Relaxed structures from a DFT study of interstitial O near the interface of amorphous Al2O3 on amorphous SiO2

They can include metastable forms and reference structures, such as a clean host or a free molecule. Learned potentials proposed many of the starting structures, and made any amorphous part.

A periodic cell (Al52O149Si35, charge -1, net moment 1 μB), relaxed in r2SCAN:
236
Lattice="11 0 0 0 11 0 0 0 24.3453" pbc="T T T"
O 2.863 6.472 0.131
O 1.013 1.983 0.222
Si 7.179 7.439 0.152
O 4.196 8.829 0.268
Si 8.931 5.216 0.395
Al 5.981 4.812 0.514
O 2.365 10.382 0.523
Al 0.839 0.273 0.682
Al 10.525 2.853 0.729
O 9.476 1.565 1.12
O 7.662 4.406 1.088
O 6.135 6.557 1.086
O 8.119 8.379 1.135
Al 9.881 7.825 1.216
Al 3.833 10.143 1.543
O 5.083 0.37 1.643
O 2.704 3.475 1.647
O 9.555 6.098 1.649
O 1.837 8.131 1.644
Al 2.365 6.477 1.82
O 5.46 4.144 2.028
O 10.915 3.597 2.308
Al 8.493 1.362 2.496
O 0.653 10.982 2.458
O 10.517 8.64 2.581
Al 4.103 3.366 2.669
Al 7.407 9.182 2.727
O 7.483 10.924 2.698
O 1.284 5.529 2.834
Al 5.502 6.875 2.771
O 5.787 8.57 2.772
O 3.767 6.495 2.94
Al 1.267 9.294 2.891
Al 1.541 3.698 2.998
Al 7.161 4.185 2.959
Al 10.328 5.191 2.995
O 7.089 2.354 3.063
O 3.076 9.936 3.127
Al 5.905 0.926 3.196
O 4.483 2.024 3.699
O 8.769 4.467 3.677
Al 0.29 1.002 3.846
O 9.597 1.542 3.884
O 6.316 5.69 3.857
O 1.606 2.174 3.978
O 8.314 8.409 3.976
O 3.11 4.072 4.052
O 10.229 6.354 4.306
Al 10.175 8.111 4.307
Al 3.156 5.796 4.478
O 0.982 8.651 4.536
O 5.515 10.831 4.609
Al 3.835 10.26 4.679
Al 3.199 2.326 4.981
O 0.207 0.055 5.34
Al 9.384 2.553 5.337
O 10.779 3.626 5.398
Al 9.17 5.308 5.372
O 1.878 6.57 5.399
O 3.006 0.598 5.531
O 3.509 8.806 5.639
O 4.323 5.819 5.746
Al 6.207 6.057 5.705
Al 7.896 8.318 5.737
O 7.964 6.485 5.882
O 9.774 8.668 5.989
O 8.323 3.765 6.055
Al 1.789 8.289 6.102
O 7.867 10.155 6.058
Al 6.392 0.097 6.198
O 6.076 7.822 6.196
Al 9.633 10.512 6.314
Al 1.549 0.306 6.469
O 6.433 1.761 6.503
O 9.465 1.362 6.622
O 3.474 3.096 6.604
O 10.245 5.668 6.823
O 6.05 4.683 6.92
Al 4.667 8.587 6.927
Al 7.028 3.234 7.093
Al 10.992 4.112 7.06
Al 4.308 4.668 7.211
O 1.665 9.795 7.228
O 5.482 10.108 7.296
O 1.198 1.64 7.563
O 1.583 4.388 7.696
O 1.711 7.559 7.745
O 10.011 10.586 8.086
Al 10.435 1.407 8.202
Al 2.488 2.886 8.164
Al 9.776 6.618 8.163
O 3.701 5.923 8.348
O 10.092 3.22 8.364
Al 1.843 5.97 8.465
O 8.8 8.053 8.624
O 3.978 8.791 8.601
O 8.431 5.616 8.848
Al 2.207 9.043 8.794
O 7.264 3.221 8.91
O 4.306 3.626 8.979
Al 5.633 9.622 9.047
Al 8.903 9.741 9.148
O 0.109 6.269 9.213
O 7.272 10.381 9.245
Al 8.85 3.966 9.396
Al 7.63 7.031 9.51
O 6.154 7.943 9.755
O 2.173 10.632 9.827
O 2.013 2.64 9.862
Al 5.832 3.537 9.92
O 5.041 0.075 9.958
O 10.791 1.126 10.049
Al 3.959 5.346 10.064
O 2.114 5.318 10.152
O 5.762 5.226 10.474
O 1.885 7.95 10.468
Al 6.73 0.559 10.569
Al 1.473 1.172 10.657
O 8.311 1.383 10.688
O 9.49 9.971 10.756
Al 3.63 10.647 10.842
Al 0.658 6.58 10.85
O 9.527 4.197 10.975
Si 9.608 0.524 11.073
Al 1.741 3.874 11.203
O 4.103 6.763 11.241
O 5.918 2.342 11.267
O 7.814 6.875 11.252
Al 5.913 6.975 11.399
O 10.393 7.473 11.597
Si 3.018 7.894 11.677
O 3.413 3.95 11.805
O 3.784 9.259 11.819
O 2.825 0.799 11.922
O 6.59 10.596 12.002
O 0.923 2.488 12.091
O 0.96 5.29 12.251
Si 9.033 7.184 12.344
Si 9.05 4.335 12.507
O 10.131 0.766 12.587
O 7.496 3.948 12.563
Si 6.382 2.851 12.801
O 2.26 7.383 13.018
O 5.999 7.639 13.023
Si 10.807 2.091 13.233
O 9.167 5.793 13.166
Si 3.653 3.784 13.396
O 8.526 8.328 13.351
Si 6.234 0.062 13.469
Si 3.175 0.851 13.534
O 9.841 3.33 13.478
O 5.241 3.687 13.601
Si 1.665 5.974 13.578
O 4.644 0.284 13.72
O 6.854 1.573 13.675
O 3.048 2.397 13.989
Si 7.039 8.352 14.025
O 2.856 5.003 14.127
O 2.136 10.951 14.381
O 6.718 9.9 14.467
O 0.284 1.705 14.716
O 0.598 6.282 14.723
O 7.138 7.582 15.443
Si 1.09 0.539 15.479
O 0.112 10.411 16.061
Si 10.994 6.44 16.207
O 9.746 5.443 16.464
O 10.48 7.951 16.467
O 1.932 1.181 16.685
Si 6.874 7.731 17.015
Si 10.707 9.359 17.221
O 1.157 6.075 17.253
O 5.41 7.098 17.288
O 7.03 9.312 17.479
O 8.189 1.089 17.625
O 1.597 3.544 17.718
Si 8.875 5.459 17.838
O 7.821 6.674 17.795
O 3.095 7.99 17.785
O 8.256 3.939 17.961
Si 1.86 1.998 18.059
O 9.428 9.856 18.053
Si 7.96 10.507 18.148
Si 1.861 5.043 18.26
O 3.442 5.43 18.256
Si 4.18 6.886 18.273
O 0.832 9.205 18.354
Si 8.066 2.446 18.587
Si 2.32 8.925 18.837
O 3.265 1.884 18.86
O 3.138 10.299 18.938
O 0.737 1.294 19.025
O 9.837 5.927 19.059
O 6.563 2.262 19.192
O 7.323 10.762 19.633
O 1.192 5.13 19.738
Si 3.426 0.597 19.838
O 9.115 2.348 19.844
O 4.639 7.184 19.81
Si 6.409 0.995 20.21
O 2.316 8.17 20.27
O 4.902 0.502 20.388
Si 10.758 5.601 20.354
Si 0.777 1.102 20.657
O 2.311 0.706 21.026
Si 3.619 7.557 21.027
Si 9.784 2.958 21.206
O 9.831 4.547 21.155
O 10.72 0.06 21.264
O 0.345 2.517 21.296
O 0.077 6.712 21.447
O 6.825 1.532 21.641
O 3.309 6.245 21.887
O 4.297 8.689 21.961
O 9.904 8.831 22.133
O 9.019 2.463 22.536
Si 0.074 7.813 22.618
Si 9.992 10.378 22.561
O 1.551 8.425 22.84
O 8.499 10.935 22.822
Si 7.831 1.407 22.887
O 2.353 4.2 23.269
Si 3.364 5.428 23.278
Si 5.107 9.167 23.257
O 5.422 10.696 23.276
O 6.448 8.259 23.366
O 4.9 4.976 23.571
O 8.103 6.285 23.808
O 10.795 10.463 23.944
O 4.037 2.066 24.124
O 10.633 7.351 24.104
O 6.968 1.775 24.191
O 10.023 4.252 24.165
Al 5.375 1.073 24.317
Al 2.562 2.846 24.306
Al 2.384 8.556 24.328

A periodic cell (Al52O149Si35, charge -2), relaxed in r2SCAN:
236
Lattice="11 0 0 0 11 0 0 0 24.3453" pbc="T T T"
Al 5.377 0.994 0.024
Al 2.438 8.483 0.032
O 2.881 6.4 0.159
Si 7.187 7.361 0.196
O 1.065 1.922 0.272
O 4.253 8.721 0.303
Si 8.947 5.135 0.41
Al 5.987 4.746 0.532
O 2.467 10.293 0.588
Al 0.955 0.195 0.705
Al 10.551 2.769 0.753
O 9.459 1.51 1.105
O 7.674 4.324 1.086
O 6.123 6.485 1.105
O 8.12 8.291 1.192
Al 9.88 7.75 1.266
O 5.09 0.293 1.691
O 2.744 3.443 1.673
O 9.577 6.014 1.662
O 1.853 8.053 1.671
Al 3.918 9.984 1.662
Al 2.369 6.393 1.857
O 5.473 4.081 2.045
O 10.933 3.508 2.324
Al 8.482 1.258 2.481
O 0.688 10.87 2.458
O 10.534 8.531 2.639
O 7.489 10.818 2.732
Al 4.109 3.384 2.758
Al 5.466 6.779 2.818
O 5.757 8.488 2.771
Al 7.399 9.074 2.81
O 1.264 5.462 2.858
Al 1.55 3.614 3.015
Al 7.198 4.1 2.954
Al 10.34 5.102 3.008
O 3.72 6.415 3.017
Al 1.298 9.19 2.957
O 7.096 2.265 3.062
Al 5.893 0.858 3.248
O 3.111 9.799 3.229
O 4.507 2.009 3.741
O 8.804 4.338 3.678
Al 0.294 0.886 3.838
O 6.436 5.628 3.799
O 9.598 1.412 3.86
O 1.598 2.07 3.981
O 8.316 8.249 4.026
O 3.027 4.019 4.09
O 10.26 6.206 4.368
Al 10.223 7.965 4.36
Al 2.982 5.765 4.617
O 1.023 8.524 4.572
O 5.511 10.702 4.602
Al 3.862 10.081 4.825
Al 3.197 2.247 4.99
Al 9.347 2.348 5.343
O 0.21 10.953 5.331
O 10.705 3.485 5.442
Al 9.254 5.088 5.404
O 4.438 5.676 5.529
O 3.033 0.519 5.554
Al 6.287 5.905 5.643
O 1.831 6.338 5.826
Al 7.917 8.129 5.805
O 3.539 8.6 5.761
O 8.064 6.281 5.971
O 9.812 8.502 6.035
O 8.314 3.571 6.061
O 7.887 9.969 6.08
O 6.135 7.628 6.196
Al 1.815 8.226 6.157
Al 6.39 10.87 6.197
O 6.43 1.549 6.449
Al 9.648 10.323 6.353
Al 1.537 0.309 6.453
O 9.458 1.162 6.632
O 3.446 3.086 6.57
O 6.07 4.514 6.814
Al 6.971 3.042 7.041
O 10.308 5.465 6.951
Al 4.347 4.736 7.072
Al 4.628 8.105 7.133
Al 10.929 3.731 7.16
O 1.664 9.828 7.247
O 5.437 9.832 7.21
O 1.103 1.674 7.514
Al 1.102 6.042 7.566
O 1.477 4.324 7.713
O 1.684 7.641 7.873
O 4.207 6.385 7.955
O 9.94 10.373 8.148
Al 10.385 1.189 8.234
Al 2.526 2.977 8.154
Al 9.468 6.367 8.261
O 9.943 2.969 8.428
O 8.49 7.815 8.669
O 4.153 3.898 8.805
O 3.917 8.893 8.771
Al 2.162 9.116 8.841
O 7.05 3.008 8.861
O 8.297 5.312 9.024
Al 5.568 9.743 8.963
O 10.998 6.262 9.083
O 7.223 10.512 9.117
Al 8.719 9.55 9.165
Al 8.697 3.567 9.551
Al 7.223 6.654 9.623
Al 4.015 5.873 9.671
O 2.057 2.665 9.835
Al 5.667 3.686 9.762
O 6.134 8.179 9.806
O 5.016 0.25 9.867
O 2.16 10.711 9.871
O 5.824 5.432 9.962
O 10.827 1.007 10.05
O 2.282 5.493 10.051
Al 6.725 0.752 10.389
O 8.37 1.559 10.493
O 1.877 8.072 10.546
Al 0.736 6.615 10.624
Al 1.492 1.244 10.703
O 9.248 10.012 10.77
Al 3.661 10.703 10.794
Si 9.556 0.549 11.016
O 9.555 4.066 10.997
Al 1.892 4.019 11.073
O 5.89 2.599 11.201
O 4.251 6.904 11.23
O 7.624 7.015 11.355
O 10.336 7.44 11.356
Al 5.862 7.797 11.532
Si 3.054 7.947 11.675
O 3.932 9.286 11.756
O 3.424 3.864 11.86
O 6.626 10.838 11.891
O 2.907 0.815 11.964
O 0.937 2.515 12.043
O 1.018 5.377 12.129
Si 9.034 7.235 12.234
O 10.011 0.865 12.538
Si 9.097 4.377 12.499
O 7.506 4.136 12.554
Si 6.347 3.079 12.74
O 2.375 7.414 13.049
O 9.258 5.863 13.073
Si 10.807 2.137 13.172
O 6.027 8.171 13.194
O 8.675 8.384 13.325
Si 6.362 0.258 13.403
Si 3.635 3.796 13.431
O 9.875 3.391 13.518
Si 1.665 6.013 13.506
Si 3.295 0.85 13.566
O 6.858 1.798 13.583
O 5.236 3.864 13.624
O 4.769 0.268 13.758
O 3.165 2.376 14.082
O 2.769 4.986 14.134
Si 7.267 8.653 14.087
O 7.118 10.25 14.417
O 2.258 10.942 14.42
O 0.329 1.657 14.621
O 0.575 6.344 14.642
Si 1.153 0.552 15.442
O 7.279 7.851 15.49
O 0.196 10.414 16.048
Si 0.002 6.48 16.139
O 10.486 7.985 16.441
O 9.752 5.493 16.451
O 1.924 1.239 16.672
Si 6.912 7.849 17.045
O 1.181 6.112 17.173
Si 10.739 9.383 17.202
O 5.444 7.196 17.265
O 8.2 1.175 17.636
O 7.018 9.412 17.566
O 1.63 3.595 17.698
Si 8.896 5.533 17.834
O 7.841 6.751 17.791
O 3.12 8.05 17.802
Si 1.885 2.051 18.044
O 8.264 4.018 17.989
O 9.453 9.929 17.996
Si 1.884 5.104 18.205
O 3.468 5.487 18.192
Si 8.001 10.595 18.167
Si 4.213 6.94 18.252
O 0.818 9.177 18.376
Si 8.08 2.521 18.61
O 3.303 1.919 18.824
Si 2.314 8.942 18.869
O 0.77 1.379 19.042
O 3.077 10.344 18.971
O 9.861 6.003 19.052
O 6.589 2.328 19.241
O 1.216 5.204 19.687
O 7.418 10.847 19.673
Si 3.446 0.649 19.828
O 9.142 2.396 19.848
O 4.659 7.175 19.805
Si 6.439 1.035 20.233
O 4.938 0.498 20.322
Si 10.786 5.651 20.339
O 2.348 8.169 20.293
Si 0.815 1.172 20.672
O 2.363 0.821 21.036
Si 3.646 7.526 21.042
O 9.852 4.592 21.128
O 10.79 0.079 21.243
Si 9.78 3.006 21.224
O 0.335 2.553 21.347
O 0.113 6.727 21.463
O 6.79 1.52 21.694
O 3.334 6.207 21.896
O 4.342 8.636 21.986
O 9.97 8.859 22.124
O 8.959 2.531 22.524
Si 10.067 10.405 22.552
Si 0.102 7.817 22.65
O 8.578 10.979 22.805
Si 7.836 1.412 22.914
O 1.595 8.379 22.89
O 2.383 4.142 23.278
Si 3.387 5.377 23.29
Si 5.149 9.095 23.296
O 5.462 10.624 23.317
O 6.494 8.191 23.389
O 4.924 4.92 23.57
O 8.118 6.214 23.838
O 10.895 10.483 23.915
O 4.057 1.998 24.113
O 10.612 7.359 24.118
O 6.971 1.715 24.231
O 10.058 4.183 24.189
Al 2.605 2.802 24.342

A periodic cell (Al52O149Si35, charge +1, net moment 1 μB), relaxed in HSE06:
236
Lattice="11 0 0 0 11 0 0 0 24.3453" pbc="T T T"
Al 5.363 1.091 0.037
Al 2.414 2.838 0.08
O 0.85 2.032 0.246
O 3.801 8.985 0.23
Si 6.951 7.461 0.273
Si 8.717 5.206 0.422
O 3.018 6.048 0.385
O 4.051 2.192 0.453
Al 5.842 4.84 0.631
O 2.164 10.735 0.743
Al 10.418 2.897 0.835
Al 0.45 0.444 0.994
Al 9.771 7.769 1.14
O 7.505 4.419 1.213
O 5.904 6.575 1.2
O 8.004 8.323 1.216
O 9.682 1.383 1.358
O 1.711 8.17 1.519
Al 3.667 10.244 1.544
O 9.422 6.064 1.646
O 5.113 0.259 1.663
O 2.464 3.473 1.765
Al 2.284 6.502 1.863
O 5.295 4.086 2.107
Al 4.051 2.9 2.157
O 10.751 3.601 2.411
O 10.434 8.52 2.535
Al 8.501 1.254 2.64
O 0.445 10.89 2.7
O 1.106 5.583 2.83
Al 7.376 9.09 2.797
Al 1.176 9.253 2.849
O 7.474 10.837 2.777
Al 5.291 6.84 2.914
O 7.044 2.279 2.994
Al 6.995 4.139 3.014
Al 10.202 5.199 2.993
O 5.777 8.485 2.988
O 2.995 9.94 3.14
Al 5.876 0.892 3.175
Al 1.412 3.742 3.15
O 3.538 6.586 3.211
O 4.299 1.965 3.639
O 8.58 4.406 3.839
O 6.16 5.619 3.911
O 1.47 2.067 3.97
O 8.347 8.339 4.046
Al 0.177 0.894 4.112
O 9.438 1.359 4.147
Al 10.151 8.005 4.244
O 2.725 4.086 4.376
O 10.12 6.282 4.364
O 0.924 8.549 4.457
Al 3.796 10.358 4.635
O 5.497 10.875 4.595
Al 2.961 5.769 4.73
Al 2.977 2.365 4.986
O 10.858 3.961 5.096
Al 9.129 5.208 5.415
O 0.165 10.799 5.542
O 2.902 0.569 5.611
O 3.516 8.844 5.557
Al 8.967 2.049 5.722
O 10.787 2.8 5.672
Al 6.053 5.887 5.72
Al 7.73 8.085 5.691
O 4.256 5.735 5.899
O 7.823 6.284 5.934
Al 1.861 8.293 5.887
Al 6.576 0.013 6.022
O 7.115 1.702 6.011
O 1.786 6.535 5.959
O 5.998 7.722 6.127
O 9.834 8.352 6.139
O 7.901 9.873 6.071
Al 1.541 0.051 6.608
O 8.636 3.655 6.562
Al 9.611 10.19 6.565
O 3.107 3.049 6.844
Al 4.721 8.659 6.819
O 9.435 0.928 6.937
O 5.927 4.377 6.855
O 10.103 5.663 6.944
Al 7.026 3.074 7.138
O 5.488 10.223 7.09
Al 4.116 4.55 7.332
O 1.701 9.412 7.337
Al 1.37 5.774 7.557
Al 9.994 7.302 7.561
O 1.066 1.184 7.824
O 0.792 4.127 7.84
Al 9.975 4.106 7.883
Al 1.849 2.753 8.197
O 2.996 5.714 8.224
O 9.854 10.014 8.342
Al 10.356 0.857 8.511
O 0.48 7.059 8.48
O 4.119 8.82 8.475
O 8.651 7.618 8.625
O 9.916 2.565 8.803
O 6.932 2.706 8.839
Al 5.688 9.944 8.86
Al 2.514 9.345 8.988
O 7.303 10.803 8.972
O 4.356 4.03 9.11
O 8.917 4.742 9.228
Al 8.328 9.371 9.374
O 4.982 0.423 9.544
Al 8.043 6.208 9.538
Al 5.95 3.92 9.716
O 6.517 8.57 9.72
O 6.401 5.634 9.828
O 1.815 2.665 9.987
Al 3.358 5.252 10.029
O 2.475 10.795 9.957
Al 6.65 1.104 10.103
Al 9.05 3.165 10.214
Al 0.762 6.932 10.25
O 2.083 8.122 10.235
O 10.872 0.604 10.322
O 1.583 5.395 10.361
O 8.445 1.491 10.731
O 4.246 6.734 10.832
Al 1.613 1.11 10.873
O 8.935 9.864 10.945
Al 6.105 7.311 10.957
Al 4.153 10.879 11.008
O 6.031 2.749 11.061
O 8.018 6.874 11.148
Si 9.521 0.301 11.24
O 10.383 3.86 11.225
O 10.519 7.367 11.316
Al 1.331 3.866 11.401
Si 3.213 7.874 11.459
O 3.337 4.184 11.648
O 3.989 9.236 11.588
O 5.97 0.201 11.67
O 3.157 0.92 12.03
O 8.079 3.871 11.97
Si 9.221 7.146 12.224
O 0.956 2.11 12.346
Si 6.675 3.163 12.505
Si 9.625 4.28 12.623
O 2.303 7.252 12.627
O 6.145 7.889 12.602
O 9.892 0.608 12.771
O 1.009 4.827 12.875
O 5.593 4.183 13.146
O 9.43 5.777 13.088
Si 3.941 4.123 13.172
Si 6.279 0.375 13.255
O 8.707 8.218 13.288
Si 10.755 1.814 13.441
O 6.99 1.856 13.389
Si 3.446 1.144 13.636
Si 1.862 5.981 13.594
O 9.879 3.152 13.712
Si 7.142 8.506 13.694
O 7.09 10.139 13.845
O 3.501 2.734 13.888
O 4.859 0.477 14.003
O 3.305 5.334 14.039
O 2.385 0.313 14.492
O 0.923 6.58 14.744
O 0.125 1.382 14.925
O 6.829 7.831 15.122
Si 1.27 0.514 15.637
O 0.697 10.119 16.141
Si 0.142 6.504 16.15
O 9.973 5.378 16.301
O 10.445 7.928 16.463
Si 6.903 7.828 16.728
O 1.883 1.327 16.852
O 7.263 9.382 17.13
O 1.279 6.211 17.233
O 7.892 6.654 17.234
Si 10.865 9.277 17.235
O 5.504 7.309 17.341
O 8.185 1.191 17.457
Si 8.921 5.464 17.554
O 1.789 3.7 17.814
O 8.236 3.976 17.776
O 9.614 10.088 17.817
Si 8.088 10.577 17.883
O 3.28 8.306 17.986
Si 1.962 2.162 18.204
Si 1.959 5.226 18.289
O 3.517 5.665 18.305
Si 4.3 7.096 18.361
Si 8.104 2.499 18.472
O 0.764 8.95 18.522
O 9.755 6.003 18.843
O 3.415 1.916 18.866
Si 2.264 8.942 19.065
O 0.882 1.585 19.29
O 6.707 2.219 19.285
O 7.39 10.658 19.346
O 2.722 10.431 19.418
O 9.245 2.451 19.644
O 1.154 5.335 19.698
O 4.761 7.205 19.924
Si 3.46 0.74 19.978
Si 6.515 0.805 20.082
O 4.979 0.388 20.236
Si 10.661 5.771 20.164
O 2.338 7.986 20.36
Si 0.948 1.357 20.908
O 9.814 4.688 20.989
Si 9.645 3.118 21.075
Si 3.677 7.477 21.109
O 10.806 6.952 21.227
O 2.549 1.259 21.251
O 0.261 0.046 21.561
O 6.992 0.853 21.598
O 0.089 2.554 21.558
O 3.385 6.22 22.048
O 4.247 8.716 21.97
O 8.497 2.856 22.181
O 9.806 9.051 22.205
Si 10.874 7.852 22.54
Si 10.26 10.496 22.71
Si 7.846 1.503 22.765
O 1.374 8.374 22.862
O 9.062 0.487 23.07
O 2.479 4.004 23.195
Si 4.843 9.27 23.321
O 5.011 10.838 23.292
Si 3.443 5.28 23.359
O 4.992 4.794 23.534
O 6.222 8.462 23.645
O 7.817 6.274 23.898
O 10.351 7.258 23.96
O 6.923 1.761 24.064
O 9.735 4.145 24.209
O 10.965 10.211 24.181
Al 1.886 9.104 24.314

A periodic cell (Al52O149Si35, charge +1, net moment 1 μB), relaxed in HSE06:
236
Lattice="11 0 0 0 11 0 0 0 24.3453" pbc="T T T"
Al 5.374 1.079 0.028
Al 2.434 2.843 0.085
O 3.788 8.993 0.195
O 0.863 2.051 0.266
Si 6.93 7.412 0.272
O 3.105 6.071 0.369
O 4.06 2.177 0.462
Si 8.708 5.17 0.476
Al 5.886 4.798 0.719
O 2.161 10.749 0.724
Al 10.438 2.915 0.865
Al 0.455 0.451 1.005
Al 9.759 7.827 1.06
O 5.912 6.544 1.238
O 7.991 8.3 1.185
O 9.717 1.403 1.373
O 7.552 4.428 1.383
O 1.738 8.187 1.502
Al 3.644 10.223 1.535
O 5.094 0.217 1.633
O 9.501 6.098 1.582
O 2.473 3.466 1.777
Al 2.441 6.577 1.845
Al 4.051 2.86 2.172
O 5.291 4.052 2.178
O 10.773 3.731 2.413
O 10.439 8.461 2.512
Al 8.482 1.199 2.592
O 7.468 10.781 2.699
O 0.439 10.87 2.701
Al 10.548 5.437 2.815
O 1.282 5.657 2.832
Al 7.372 9.057 2.775
O 6.995 2.181 2.893
Al 1.163 9.236 2.854
Al 5.362 6.821 2.961
O 5.774 8.48 2.977
Al 5.866 0.813 3.137
O 2.982 9.924 3.138
Al 1.446 3.705 3.186
Al 6.947 4.012 3.159
O 3.618 6.595 3.231
O 4.278 1.912 3.64
O 6.228 5.607 3.944
O 1.466 2.047 3.966
O 8.328 8.325 4.031
Al 0.141 0.889 4.114
O 9.401 1.288 4.09
O 9.975 6.207 4.24
Al 10.106 7.974 4.239
O 8.297 3.895 4.341
O 2.75 4.068 4.385
O 0.894 8.499 4.446
Al 3.792 10.352 4.632
O 5.498 10.848 4.58
Al 3.001 5.759 4.73
Al 2.987 2.339 5.005
O 10.876 4.017 5.029
Al 9.109 5.138 5.44
Al 8.843 2.257 5.526
O 10.705 2.831 5.521
O 3.515 8.833 5.546
O 0.159 10.784 5.524
O 2.892 0.551 5.615
Al 7.742 8.105 5.702
Al 6.095 5.877 5.764
O 4.287 5.719 5.897
O 1.799 6.521 5.925
Al 1.859 8.283 5.876
Al 6.559 0.067 6.023
O 7.027 1.776 6.007
O 7.861 6.3 5.955
O 7.873 9.91 6.025
O 6.012 7.722 6.138
O 9.79 8.361 6.099
Al 9.563 10.303 6.484
Al 1.521 0.042 6.607
O 8.663 3.694 6.735
O 9.389 1.06 6.796
O 3.12 3.037 6.846
Al 4.727 8.668 6.811
O 5.946 4.406 6.927
O 10.167 5.682 6.904
O 5.473 10.244 7.074
Al 7.052 3.094 7.199
Al 4.119 4.553 7.344
O 1.69 9.402 7.322
Al 1.332 5.769 7.521
Al 9.983 7.317 7.526
O 1.036 1.206 7.784
O 0.788 4.112 7.813
Al 9.981 4.131 7.923
Al 1.846 2.75 8.189
O 2.963 5.704 8.204
O 9.8 10.11 8.255
Al 10.294 0.924 8.42
O 0.469 7.08 8.457
O 4.109 8.836 8.46
O 8.652 7.657 8.599
O 9.908 2.593 8.838
Al 5.668 9.978 8.847
O 6.954 2.744 8.905
Al 2.502 9.348 8.975
O 7.278 10.846 8.952
O 4.349 4.05 9.123
O 8.954 4.806 9.263
Al 8.312 9.415 9.328
O 4.963 0.453 9.539
Al 8.046 6.251 9.531
Al 5.938 3.956 9.745
O 6.506 8.599 9.69
O 6.404 5.668 9.828
O 2.458 10.806 9.932
O 1.807 2.674 9.977
Al 3.329 5.263 10.021
Al 6.633 1.131 10.114
Al 9.011 3.188 10.224
Al 0.744 6.941 10.227
O 2.069 8.127 10.22
O 10.854 0.619 10.279
O 1.554 5.401 10.351
O 8.421 1.505 10.742
Al 1.577 1.115 10.847
O 4.232 6.745 10.812
Al 6.096 7.34 10.934
O 8.934 9.877 10.897
Al 4.13 10.896 10.995
O 5.989 2.774 11.085
O 8.012 6.92 11.135
Si 9.515 0.316 11.204
O 10.36 3.865 11.235
O 10.518 7.381 11.311
Al 1.306 3.873 11.399
Si 3.201 7.884 11.443
O 3.314 4.205 11.649
O 3.976 9.248 11.563
O 5.95 0.219 11.665
O 3.125 0.92 12.021
O 8.053 3.889 11.977
Si 9.215 7.17 12.213
O 0.935 2.121 12.334
Si 6.648 3.183 12.52
Si 9.605 4.295 12.627
O 2.299 7.263 12.616
O 6.134 7.919 12.58
O 9.884 0.607 12.742
O 0.988 4.843 12.872
O 9.408 5.797 13.079
Si 3.917 4.136 13.172
O 5.569 4.205 13.166
Si 6.258 0.392 13.25
O 8.703 8.248 13.274
Si 10.731 1.817 13.423
O 6.964 1.873 13.4
Si 3.42 1.151 13.624
Si 1.846 5.998 13.582
O 9.859 3.157 13.71
Si 7.135 8.529 13.671
O 7.076 10.16 13.838
O 3.477 2.741 13.877
O 4.834 0.484 13.992
O 3.28 5.344 14.044
O 2.366 0.323 14.492
O 0.911 6.613 14.729
O 0.091 1.368 14.906
O 6.826 7.84 15.094
Si 1.243 0.521 15.629
Si 0.144 6.514 16.14
O 0.692 10.125 16.157
O 9.979 5.383 16.277
O 10.45 7.931 16.489
Si 6.911 7.837 16.697
O 1.839 1.352 16.841
O 7.29 9.385 17.1
O 1.29 6.207 17.21
O 7.888 6.651 17.2
O 5.508 7.329 17.311
Si 10.876 9.279 17.259
O 8.209 1.191 17.458
Si 8.917 5.463 17.521
O 8.232 3.976 17.742
O 1.825 3.709 17.834
O 9.625 10.082 17.855
Si 8.098 10.575 17.877
O 3.309 8.348 17.999
Si 1.968 2.164 18.2
Si 1.971 5.244 18.285
O 3.523 5.698 18.306
Si 4.321 7.122 18.348
Si 8.118 2.508 18.458
O 0.787 8.952 18.541
O 3.425 1.874 18.834
O 9.745 5.997 18.814
Si 2.282 8.938 19.094
O 0.896 1.6 19.303
O 6.729 2.222 19.283
O 7.367 10.648 19.322
O 2.722 10.416 19.516
O 9.265 2.499 19.627
O 1.149 5.359 19.684
O 4.815 7.216 19.904
Si 3.47 0.751 19.997
Si 6.53 0.809 20.078
Si 10.655 5.802 20.135
O 4.991 0.422 20.27
O 2.373 7.927 20.353
Si 0.97 1.41 20.924
O 9.822 4.736 20.998
Si 9.648 3.164 21.063
Si 3.732 7.46 21.093
O 10.785 7.026 21.154
O 2.574 1.331 21.256
O 0.312 0.104 21.618
O 7.053 0.835 21.581
O 0.092 2.604 21.554
O 4.255 8.727 21.942
O 3.508 6.198 22.048
O 8.484 2.895 22.151
O 9.806 9.127 22.16
Si 10.86 7.91 22.475
Si 10.271 10.547 22.722
Si 7.858 1.539 22.751
O 1.363 8.41 22.824
O 9.095 0.559 23.098
O 2.53 4.017 23.211
Si 4.853 9.258 23.302
O 5.074 10.818 23.276
Si 3.533 5.265 23.367
O 5.062 4.741 23.599
O 6.197 8.39 23.628
O 7.787 6.195 23.933
O 10.319 7.31 23.883
O 6.917 1.792 24.042
O 9.7 4.11 24.224
O 10.943 10.206 24.204
Al 1.876 9.126 24.284
